HSE06-D3(BJ)//r2SCAN+rVV10 predicts that the reaction Mo(MeCp)(CO)2(NO) → Mo(MeCp)(CO)(NO)* + CO (Mo(MeCp)(CO)2(NO) = dicarbonyl(methylcyclopentadienyl)(nitrosyl)molybdenum) on amorphous TiO2 surface bearing 4.1 OH groups per nm² (lateral cell area: 1.46 nm²) (remark: not checked against measurements; one patch of a glass that a learned potential made) has a reaction energy with the products still adsorbed, referenced to the separated reactants of 0.09 eV, a ΔEr for non-interacting reactants going to non-interacting products of 0.23 eV, an overall energy change from isolated reactants to isolated products (with annealing of the surface) of 0.07 eV and an energy cost of desorbing the volatile by-product of 0.14 eV.

HSE06-D3(BJ)//r2SCAN+rVV10 predicts that the etch step (*Si)3SiF + F2(g) → (*Si)2SiF2 + *SiF (F2 breaking the Si-Si back bond) on Si(111) with one H on each top Si atom (lateral cell area of 1.15 nm²) (remark: not checked against measurements) has an energy of reaction, separated reactants to product of -6.61 eV.